crystal & symmetry & functional & formation energy [eV/atom] \\
\hline
SrS$_3$ (strontium trisulfide) & P$\bar{4}$2$_1$m & r2SCAN+D3(BJ) & -1.3 \\